First-principles data

With DFT-r2SCAN, we obtain for the (1 1 0) face of Cd15PbGe8Si8P32 (space group P2, no. 3) a surface energy per unit area of 0.7 J/m^2.
With DFT-r2SCAN, we obtain for the (110) surface of Mg23Cd7AuGaO32 (space group Cm) a surface energy per unit area of 1.2 J/m^2.
With r2SCAN+U+rVV10, we obtain for the (110) surface of Cu6SnO8 (space group Fm-3m) a surface energy per unit area of 1.2 J/m^2.
Calculations on the (1 1 1) face of Cu2Ge3O8 (space group C2/m, no. 12) with r2SCAN+U+rVV10 yield a surface energy per unit area of 1.1 J/m^2.
With r2SCAN+rVV10, we obtain for the (0 0 1) face of KIr4Al3Ge (space group P4/nmm, no. 129) a surface energy per unit area of 0.2 J/m^2.
Calculations on the (11-23) face of Co4AlSi3 (space group R3, no. 146) with DFT-r2SCAN yield a surface energy per unit area of 2.1 J/m^2.
Calculations on the (2 2 1) face of Zr3Sn (space group Pm-3m, no. 221) with DFT-r2SCAN yield a surface energy per unit area of 1.6 J/m^2.
With DFT-r2SCAN, we obtain for the (111) surface of Y7Ga16Sb (space group Amm2) a surface energy per unit area of 0.9 J/m^2.
With r2SCAN+rVV10, we obtain for the (0 1 0) face of Sr4Mg2WTeO12 (space group P-1, no. 2) a surface energy per unit area of 1.7 J/m^2.
Calculations on the (1 0 2) face of SmAu2Si2 (space group I4/mmm, no. 139) with DFT-r2SCAN yield a surface energy per unit area of 1.1 J/m^2.
Calculations on the (0 0 1) face of Ta3Au2 (space group I4/mmm, no. 139) with r2SCAN+rVV10 yield a surface energy per unit area of 2.1 J/m^2.
Calculations on the (3 1 4) face of V2WRe4Al (space group I4/mmm, no. 139) with DFT-r2SCAN yield a surface energy per unit area of 3.5 J/m^2.